DFT results

With PET-OMat-S (machine-learned potential), we obtain for AgAu7CuSn2 [Cm] (remark: doubtful: the cell and its end members may not have kept one structure) an Au8CuSn2–Ag8CuSn2 mixing energy (C2/m endmembers as reference) of -11.72 meV per atom.

With GGA-PBEsol, we obtain for Ag5Au3CuSn2 [Cm] (remark: doubtful: the cell and its end members may not have kept one structure) an Au8CuSn2–Ag8CuSn2 mixing energy (C2/m endmembers as reference) of 16.75 meV per atom.